{"formula": "BeAl2S4", "sg": "I-42m", "xc": "r²SCAN", "Be RMS displacement per axis at 0 K [Å]": 0.069, "Al RMS displacement per axis at 0 K [Å]": 0.051, "S RMS displacement per axis at 0 K [Å]": 0.051}
{"formula": "GaMoO4F", "sg": "P4/nmm, tetragonal", "case": "hole carriers", "xc": "HSE06 with spin–orbit coupling", "Seebeck coefficient at 600 K and a carrier concentration of 1e+18 cm⁻³ [μV K⁻¹]": 706, "Seebeck coefficient at 600 K and a carrier concentration of 1e+19 cm⁻³ [μV K⁻¹]": 508, "Seebeck coefficient at 600 K and a carrier concentration of 1e+20 cm⁻³ [μV K⁻¹]": 314, "Seebeck coefficient at 600 K and a carrier concentration of 1e+21 cm⁻³ [μV K⁻¹]": 150}